Simulation summary

When intermetallic PdIn$_2$ (Fm-3m, No. 225) is calculated with DFT-r2SCAN, the density of states within about 0.4 eV of the Fermi level is 0.380 states/eV per atom, the shear modulus (Hill average) is 25.41 GPa, the Young's modulus (Hill average) is 69.64 GPa, the elastic constant C11 is 122.0 GPa, the elastic constant C12 is 73.30 GPa and the elastic constant C44 is 26.16 GPa.
We ran DFT-HSE06 on ordered Hf$_5$Zn$_{0.5}$Cd$_{0.5}$ (I4/mmm, No. 139) and found that its density of states within about 0.4 eV of the Fermi level is 0.801 states/eV per atom.
We ran SCAN on STe$_2$ (Fmmm, No. 69) (remark: doubtful) and found that its density of states within about 0.4 eV of the Fermi level is 0.458 states/eV per atom.
We ran vdW-DF-C09 on Ag2FeVS4 (Amm2) (remark: not the ground state) and found that its density of states within about 0.4 eV of the Fermi level is 0.681 states/eV per atom, its spin polarisation near the Fermi level is 23.60 % and its largest spin moment on one atom is 2.869 μB.